First-principles data

HfZr2CN2 (space group Immm) was studied in PBEsol, where its bulk modulus equals 261 GPa.
Within SevenNet-l3i5+D3(BJ) (machine-learned potential), Rb3Na2I5 (space group Immm) is found to have a lowest optical phonon at the zone centre (negative if imaginary) of 20.38 cm⁻¹.
Within HISS, YCuMnGe2 (space group I-4m2) is found to have a bulk modulus of 90 GPa.
SrNiAuGa (space group R3m) was studied in PBEsol, where its energy of formation equals -0.45 eV/atom.
Within HSE06, B2 CoFe (space group Pm-3m) (under biaxial strain of -3% in the (111) plane, other dimensions fixed) is found to have a lowest optical phonon at the zone centre (negative if imaginary) of 286.6 cm⁻¹.
Within PBEsol, MgLa2Hg3 (space group P4/mmm) is found to have an elastic constant C33 of 93.73 GPa, an elastic constant C44 of 33.84 GPa, a Poisson's ratio (Hill average) of 0.323, a longitudinal speed of sound in a polycrystal of 2.889 km/s, a transverse speed of sound in a polycrystal of 1.478 km/s and an elastic Debye temperature of 168.5 K.
VWS2Se2 (space group Cm) was studied in HSE06, where its density of states within about 0.2 eV of the Fermi level equals 0.336 states/eV per atom.
Within HSE06, CsRb2TaTe4 (space group I-42m) is found to have a calculated smallest direct gap of 2.055 eV.
Within LDA, ZnSn5 (space group Cmmm) (remark: doubtful: it relaxed to a cell whose proportions differ from the given one's by over 8%) is found to have an energy of formation of 0.17 eV/atom.
Within PBEsol, Au3Zn (space group P63/mmc) is found to have a lowest optical phonon at the zone centre (negative if imaginary) of 15.82 cm⁻¹, a resistivity from phonons at 300 K (in the basal plane) of 11.50 μΩ cm, a resistivity from phonons at 300 K (along c) of 6.386 μΩ cm, an electron-phonon coupling constant λ of 0.434 and an electrons' mean free path at 300 K of 11.48 nm.
Within MACE-MPA-0 (machine-learned potential), Ca2ZnO2Br2 (space group C2/m) is found to have a lowest optical phonon at the zone centre (negative if imaginary) of 53.91 cm⁻¹.
Within r2SCAN-L, ZrTiSi (space group P-62m) is found to have a volume of 17.5 Å³/atom.